{"compound": "CoPt2Ni", "space_group": "Pmm2", "method": "PBEsol+DMFT", "maximum dynamically screened moment of a d shell in the paramagnetic state [μB]": 1.460, "maximum equal-time d-shell moment [μB]": 1.868}
{"compound": "Ta2CrC3", "space_group": "P-3m1", "system": "substitutional hafnium impurity at the chromium site, 1 in 8", "method": "PBEsol+DMFT", "maximum dynamically screened moment of a d shell in the paramagnetic state [μB]": 1.734, "maximum equal-time d-shell moment [μB]": 2.456}
{"compound": "Fe2P2O7", "space_group": "P2_1/c", "system": "(010)-oriented surface, 9.8 Å film", "method": "PBEsol+DMFT", "maximum dynamically screened moment of a d shell in the paramagnetic state [μB]": 3.887, "maximum equal-time d-shell moment [μB]": 3.901}
{"compound": "CoNiCu2", "space_group": "R-3m", "system": "(11-20) surface, 4.9 Å film", "method": "PBEsol+DMFT", "maximum dynamically screened moment of a d shell in the paramagnetic state [μB]": 1.499, "maximum equal-time d-shell moment [μB]": 1.805, "quasiparticle mass renormalisation": 3.654}
{"compound": "Ni2PO5", "space_group": "Fddd", "method": "PBEsol+DMFT", "maximum dynamically screened moment of a d shell in the paramagnetic state [μB]": 1.469, "maximum equal-time d-shell moment [μB]": 1.677}
{"compound": "LiLa2FeO6", "space_group": "R-3", "system": "substitutional cadmium impurity at the iron site, 1 in 4", "method": "PBEsol+DMFT", "remark": "not the ground state", "maximum dynamically screened moment of a d shell in the paramagnetic state [μB]": 2.852, "maximum equal-time d-shell moment [μB]": 3.119}
{"compound": "Sb4CuNiC2S4", "space_group": "Cm", "method": "PBEsol+DMFT", "maximum dynamically screened moment of a d shell in the paramagnetic state [μB]": 0.258, "maximum equal-time d-shell moment [μB]": 1.113, "quasiparticle mass renormalisation": 1.249}
{"compound": "CaCoSb2", "system": "(101)-oriented slab, about 8 Å thick (on the ordered crystal's own axes)", "method": "PBEsol+DMFT", "maximum dynamically screened moment of a d shell in the paramagnetic state [μB]": 0.448, "maximum equal-time d-shell moment [μB]": 1.422, "quasiparticle mass renormalisation": 1.546}
{"compound": "WCo5", "space_group": "P-62m", "system": "(10-10)-oriented surface, 7.5 Å film", "method": "PBEsol+DMFT", "maximum dynamically screened moment of a d shell in the paramagnetic state [μB]": 0.916, "maximum equal-time d-shell moment [μB]": 1.619, "quasiparticle mass renormalisation": 2.188}
{"compound": "DyRh2Si2", "space_group": "I4/mmm", "system": "(100)-oriented surface, 4.0 Å film", "method": "PBEsol+DMFT", "maximum dynamically screened moment of a d shell in the paramagnetic state [μB]": 0.050, "maximum equal-time d-shell moment [μB]": 1.140, "quasiparticle mass renormalisation": 1.036}
{"compound": "Ru4CoNi3", "space_group": "Imm2", "method": "PBEsol+DMFT", "maximum dynamically screened moment of a d shell in the paramagnetic state [μB]": 0.562, "maximum equal-time d-shell moment [μB]": 1.614, "quasiparticle mass renormalisation": 1.522}
{"compound": "Na2MnTeO6", "space_group": "R3", "system": "substitutional selenium impurity at the oxygen site (3-fold site), 1 in 24", "method": "PBEsol+DMFT", "maximum dynamically screened moment of a d shell in the paramagnetic state [μB]": 3.032, "maximum equal-time d-shell moment [μB]": 3.244}
{"compound": "Pt2NiZn", "space_group": "P4/mmm", "system": "neutral zinc vacancy, 32-atom cell", "method": "PBEsol+DMFT", "maximum dynamically screened moment of a d shell in the paramagnetic state [μB]": 0.363, "maximum equal-time d-shell moment [μB]": 1.056}
{"compound": "ZrTiB4", "space_group": "P6/mmm", "system": "substitutional niobium impurity at the titanium site, 25% Nb", "method": "PBEsol+DMFT", "maximum dynamically screened moment of a d shell in the paramagnetic state [μB]": 0.000, "maximum equal-time d-shell moment [μB]": 1.671}
{"compound": "La5CoSn", "space_group": "P4/mmm", "system": "neutral cobalt antisite on the tin site, 28-atom cell", "method": "PBEsol+DMFT", "maximum dynamically screened moment of a d shell in the paramagnetic state [μB]": 1.181, "maximum equal-time d-shell moment [μB]": 1.771}
{"compound": "Fe8Si", "space_group": "I4/mmm", "method": "PBEsol+DMFT", "maximum dynamically screened moment of a d shell in the paramagnetic state [μB]": 0.696, "maximum equal-time d-shell moment [μB]": 1.913, "quasiparticle mass renormalisation": 1.846}
{"compound": "MoFe4", "space_group": "I4/m", "method": "PBEsol+DMFT", "maximum dynamically screened moment of a d shell in the paramagnetic state [μB]": 1.547, "maximum equal-time d-shell moment [μB]": 2.225}
{"compound": "FeCo4Ga3", "space_group": "R-3m", "method": "PBEsol+DMFT", "maximum dynamically screened moment of a d shell in the paramagnetic state [μB]": 2.585, "maximum equal-time d-shell moment [μB]": 2.785}
{"compound": "Rb2CoF4", "space_group": "I4/mmm", "system": "(001) surface, 6.8 Å film", "method": "PBEsol+DMFT", "maximum dynamically screened moment of a d shell in the paramagnetic state [μB]": 2.929, "maximum equal-time d-shell moment [μB]": 2.941}
{"compound": "FeCoZn", "space_group": "I4mm", "system": "(110)-oriented surface, 10.1 Å film", "method": "PBEsol+DMFT", "maximum dynamically screened moment of a d shell in the paramagnetic state [μB]": 2.426, "maximum equal-time d-shell moment [μB]": 2.656}
{"compound": "Ru3Co5Si8", "space_group": "R3", "method": "PBEsol+DMFT", "maximum dynamically screened moment of a d shell in the paramagnetic state [μB]": 0.308, "maximum equal-time d-shell moment [μB]": 1.399}
{"compound": "Fe2PtPdNi2", "space_group": "P4/mmm", "system": "(101) surface, 5.1 Å film", "method": "PBEsol+DMFT", "maximum dynamically screened moment of a d shell in the paramagnetic state [μB]": 2.869, "maximum equal-time d-shell moment [μB]": 2.972}
{"compound": "Mn2Al", "space_group": "I4/mmm", "method": "PBEsol+DMFT", "maximum dynamically screened moment of a d shell in the paramagnetic state [μB]": 0.337, "maximum equal-time d-shell moment [μB]": 2.005}
{"compound": "Hf3FePt12", "space_group": "P4/mmm", "method": "PBEsol+DMFT", "maximum dynamically screened moment of a d shell in the paramagnetic state [μB]": 3.127, "maximum equal-time d-shell moment [μB]": 3.226}